DFT results

According to r2SCAN+rVV10, rhombohedral SrSn2As2(0001) on orthorhombic NdRhO3(011) has a closest atomic contact across the interface of 2.03 Å and an interface dipole potential step ΔV of 0.05 eV.
According to r2SCAN+rVV10, cubic HfN(100) on orthorhombic CaSnO3(001) has a closest atomic contact across the interface of 1.92 Å and an interface dipole potential step ΔV of -1.25 eV.